formula, method, "shortest Hf-N distance (adsorbate Hf, surface N) [angstrom]", d_min(Hf_ads-Hf_surf) [angstrom], "shortest Cl-Hf distance (adsorbate Cl, surface Hf) [angstrom]", "shortest H-Hf distance (adsorbate H, surface Hf) [angstrom]", "shortest N-Hf distance (adsorbate N, surface Hf) [angstrom]", longest Hf-C bond length in the adsorbate [angstrom]
HfH(NH2)CpCl adsorbed on Hf/N-terminated HfN(100), rev-vdW-DF2, 2.24, 3.06, 2.59, 1.99, 2.23, 2.53